DFT results

With DFT-HSE06, we obtain for neutral Vac$_\text{Se}$ (next to 2 Sn and 1 Ti) in a sheet of TiSnS$_{3}$Se (36-atom supercell, referenced to the pure elements) an energy of formation of 0.99 eV.